{"compound": "tetragonal intermetallic Ni3Cu", "space_group": "P4/mmm, no. 123", "method": "DFT-r2SCAN", "Fermi-level density of states [per eV per atom]": 0.78}
{"compound": "orthorhombic Ca2LaCu2Zn2Si4", "space_group": "Immm, no. 71", "method": "DFT-r2SCAN", "mean imaginary dielectric constant ε₂ due to interband transitions at wavelengths of 800 to 2500 nm": 24}
{"compound": "orthorhombic rhodium copper antimonide Rh6Cu5Sb", "space_group": "Cmmm, no. 65", "method": "DFT-r2SCAN", "absolute value of the spin moment μS at the Cu site (SOC included) [μB]": 0.15, "net μ_spin (SOC) [μB per formula unit]": 3.55}
{"compound": "cubic intermetallic ScRhAgIn", "space_group": "F-43m, no. 216", "method": "DFT-r2SCAN", "reflectance trough wavelength [nm]": 560, "reflectivity at the bottom of the spectral dip [%]": 39}
{"compound": "orthorhombic strontium nickel palladium oxide SrNiPdO4", "space_group": "Imma, no. 74", "method": "r2SCAN+U", "V/N [Å³ per atom]": 13.0}
{"compound": "tetragonal intermetallic CrMnAl2", "space_group": "P4mm, no. 99", "method": "DFT-r2SCAN", "average atomic basin volume of chromium from Bader analysis [Å³]": 14.6, "average atomic basin volume of manganese from Bader analysis [Å³]": 15.1, "average atomic basin volume of aluminum from Bader analysis [Å³]": 12.8}
{"compound": "cubic copper scandium telluride Cu3ScTe4", "space_group": "P-43m, no. 215", "method": "r2SCAN+rVV10", "imaginary part of the dielectric constant due to interband transitions at 0.5 eV": 23, "imaginary part of the dielectric constant due to interband transitions at 0.75 eV": 16, "imaginary part of the dielectric constant due to interband transitions at 1 eV": 6.5, "imaginary part of the dielectric constant due to interband transitions at 1.25 eV": 3.3, "imaginary part of the dielectric constant due to interband transitions at 1.5 eV": 2.0, "imaginary part of the dielectric constant due to interband transitions at 2 eV": 1.2}
{"compound": "trigonal intermetallic NbMo3Fe8", "space_group": "P3m1, no. 156", "method": "DFT-r2SCAN", "number of electrons in occupied 4d states per Nb atom": 4.3, "occupied Nb 4d band center relative to the Fermi level [eV]": -2.36, "number of electrons in occupied 4d states per Mo atom": 5.4, "occupied Mo 4d band center relative to the Fermi level [eV]": -2.27, "number of electrons in occupied 3d states per Fe atom": 6.7, "occupied Fe 3d band center relative to the Fermi level [eV]": -2.72}
{"compound": "tetragonal intermetallic Pt4GaSn", "space_group": "P4/mmm, no. 123", "method": "DFT-r2SCAN", "imaginary part of the dielectric constant due to interband transitions at 0.5 eV": 22, "imaginary part of the dielectric constant due to interband transitions at 0.75 eV": 13, "imaginary part of the dielectric constant due to interband transitions at 1 eV": 13, "imaginary part of the dielectric constant due to interband transitions at 1.25 eV": 14, "imaginary part of the dielectric constant due to interband transitions at 1.5 eV": 14, "imaginary part of the dielectric constant due to interband transitions at 2 eV": 13}
{"compound": "Ba2MnCl6", "space_group": "P21/c", "method": "r2SCAN+U+rVV10", "net spin moment [μ_B/atom]": 0.00}
{"compound": "rhombohedral Na3CaMg3AlF14", "space_group": "R-3m, no. 166", "method": "DFT-r2SCAN", "density-of-states mass of conduction electrons [m_e]": 0.56, "effective density of states in the conduction band at 300 K [cm^-3]": 1.1e+19, "energy separation to the next conduction band [eV]": 2.01, "hole effective mass [m_e]": 27, "hole DOS effective mass [m_e]": 19, "Nv at 300 K [cm^-3]": 2.1e+21}
{"compound": "hexagonal intermetallic Y3Mg3AgAu2", "space_group": "P-62m, no. 189", "method": "DFT-r2SCAN", "11 component of the elastic stiffness tensor in Voigt notation [GPa]": 99.7, "12 component of the elastic stiffness tensor in Voigt notation [GPa]": 51.9, "13 component of the elastic stiffness tensor in Voigt notation [GPa]": 63.5, "33 component of the elastic stiffness tensor in Voigt notation [GPa]": 90.4, "44 component of the elastic stiffness tensor in Voigt notation [GPa]": 39.6}
{"compound": "Ag7Se2S2", "space_group": "Cm", "method": "DFT-r2SCAN", "Fermi-level density of states [per eV per atom]": 0.39}
{"compound": "trigonal TaV3C2As2", "space_group": "P3m1, no. 156", "method": "DFT-r2SCAN", "reflectance trough wavelength [nm]": 400, "reflectivity at the bottom of the spectral dip [%]": 41}
{"compound": "monoclinic ordered Sc2AsTe0.5Se0.5", "space_group": "P2/m, no. 10", "method": "DFT-r2SCAN", "average QTAIM charge of Sc [e]": 1.63, "average QTAIM charge of As [e]": -1.86, "average QTAIM charge of Te [e]": -1.34, "average QTAIM charge of Se [e]": -1.44}
{"compound": "tetragonal praseodymium nickel germanide PrNi2Ge2", "space_group": "I4/mmm, no. 139", "method": "DFT-r2SCAN", "imaginary part of the dielectric constant due to interband transitions at 3 eV": 9.7, "imaginary part of the dielectric constant due to interband transitions at 5 eV": 11}
{"compound": "Ti4SnC2Te", "space_group": "P-6m2", "method": "DFT-r2SCAN", "L* value": 73, "a* value": -1, "CIELAB b*": 2, "metric chroma C*ab": 2}
{"compound": "LiPTeO5", "space_group": "P-1", "method": "DFT-r2SCAN", "average atomic basin volume of lithium from Bader analysis [Å³]": 3.3, "average atomic basin volume of phosphorus from Bader analysis [Å³]": 2.8, "average atomic basin volume of tellurium from Bader analysis [Å³]": 17.2, "average atomic basin volume of oxygen from Bader analysis [Å³]": 15.4}
{"compound": "trigonal rubidium sodium neptunium fluoride RbNaNpF6", "space_group": "P-31c, no. 163", "method": "DFT-r2SCAN", "net spin moment [μ_B/atom]": 0.00}
{"compound": "C9H15BN8", "space_group": "P-1", "method": "r2SCAN+rVV10", "45 component of the elastic stiffness tensor in Voigt notation [GPa]": -0.5, "46 component of the elastic stiffness tensor in Voigt notation [GPa]": 1.5, "56 component of the elastic stiffness tensor in Voigt notation [GPa]": -1.2}
{"compound": "monoclinic rubidium calcium manganese chloride RbCaMnCl6", "space_group": "C2, no. 5", "method": "r2SCAN+U+rVV10", "net spin moment [μ_B/atom]": 0.44}
{"compound": "ScCo3Si2", "space_group": "P6/mmm", "method": "DFT-r2SCAN", "nearest-neighbour Co–Si distance [Å]": 2.27, "nearest-neighbour Sc–Si distance [Å]": 2.88}
{"compound": "orthorhombic magnesium gallium silicide MgGaSi", "space_group": "Pnma, no. 62", "method": "DFT-r2SCAN", "nearest-neighbour Ga–Si distance [Å]": 2.51, "nearest-neighbour Mg–Si distance [Å]": 2.79}
{"compound": "triclinic C17H12MnNO4", "space_group": "P-1, no. 2", "method": "r2SCAN+rVV10", "number of electrons in occupied 2p states per C atom": 2.7, "C 2p-band center vs. VBM (occupied states) [eV]": -5.15, "number of electrons in occupied 2p states per O atom": 4.5, "O 2p-band center vs. VBM (occupied states) [eV]": -5.94}